PBEsol predicts that GST (Ge2Sb2Te5) (space group P-1, No. 2) (P-1 ordered phase, 61% dissimilar pairs) has an E − E(Cm ordering) of 0.180 meV/atom.

r2SCAN predicts that ScInN2 (space group C2/m) (remark: doubtful: it includes the strain energy of another functional's geometry) has an E − E(Cm ordering) of -5.560 meV/atom.

r2SCAN+SOC predicts that Ge2BiSbTe5 (space group P1, No. 1) (P1 ordered phase, 33% dissimilar pairs) (remark: doubtful: it includes the strain energy of another functional's geometry) has an E − E(Cm ordering) of -4.170 meV/atom.

PBEsol gives SnGeSb2Te5 (space group P1) (P1 order with 56% unlike pairs) an E − E(Cm ordering) of -1.469 meV/atom.

PBE0 predicts that TaVMoO8 (space group P1) (P1 order with 100% unlike pairs) (remark: doubtful: it includes the strain energy of another functional's geometry) has an E − E(Cm ordering) of 1.428 meV/atom.

PET-OMAD-S (machine-learned potential) predicts that SnGeBi2Te5 (space group P1, No. 1) (P1 ordered phase, 44% dissimilar pairs) has an E − E(Cm ordering) of -0.239 meV/atom.

rev-vdW-DF2 gives ordered Sn0.25Ge0.75Se (space group R3m, No. 160) (remark: doubtful: it includes the strain energy of another functional's geometry) an E − E(Cm ordering) of 7.696 meV/atom.

PBEsol predicts that ordered Sn0.5Si0.5C4 (space group P1, No. 1) (P1 ordered phase, 60% dissimilar pairs) has an E − E(Cm ordering) of 24.55 meV/atom.

PET-OMAD-S (machine-learned potential) predicts that ordered WSe1.5S0.5 (space group R3m, No. 160) (remark: doubtful: it includes the strain energy of another functional's geometry) has an E − E(Cm ordering) of 0.761 meV/atom.

PBEsol predicts that ordered Sn0.125Ge0.125Si0.75 (space group P1, No. 1) (P1 ordered phase, 67% dissimilar pairs) (remark: doubtful: it includes the strain energy of another functional's geometry) has an E − E(Cm ordering) of -0.844 meV/atom.

SevenNet-l3i5 (machine-learned potential) predicts that ordered Sn0.625Ge0.375O (space group P4mm, No. 99) (P4mm ordered phase, 50% dissimilar pairs) (remark: doubtful: it includes the strain energy of another functional's geometry) has an E − E(Cm ordering) of 2.548 meV/atom.

r2SCAN gives ordered Ga0.5Al0.5As (space group Pm, No. 6) an E − E(Cm ordering) of 0.449 meV/atom.

HSEsol gives InGa2AlSb4 (space group P1) (P1 order with 67% unlike pairs) (remark: doubtful: it includes the strain energy of another functional's geometry) an E − E(Cm ordering) of 0.302 meV/atom.

r2SCAN+rVV10 gives ordered Sc0.5Al0.25Ga0.25N (space group P-1, No. 2) (P-1 ordered phase, 60% dissimilar pairs) (remark: doubtful: it includes the strain energy of another functional's geometry) an E − E(Cm ordering) of -0.635 meV/atom.

LDA gives ordered Mo0.375W0.625N (space group P-3m1, No. 164) (remark: doubtful: it includes the strain energy of another functional's geometry) an E − E(Cm ordering) of 6.565 meV/atom.

HSE03 gives ordered ZnS0.5Se0.25Te0.25 (space group P1, No. 1) (P1 ordered phase, 50% dissimilar pairs) (remark: doubtful: it includes the strain energy of another functional's geometry) an E − E(Cm ordering) of 6.550 meV/atom.